Calculated properties

Crystal & Case & Functional & net μ$_{spin}$ per cell [μ_B] \\
\hline
NiAs-type BaO & As replacing O, substitution level 1/24 & r²SCAN & 1 \\